Computed values

Crystal & Space group & Case & Theory & Lattice constant a [Å] & Lattice constant c [Å] & Mean distance from the doped site to its 11 nearest neighbours [Å] & Change in volume per atom [%] \\
\hline
hexagonal BiK₃ & P6₃/mmc & S on the Bi site (SBi), 1 in 6 & DFT-r2SCAN & 6.140 & 10.91 & 3.829 & -1.421 \\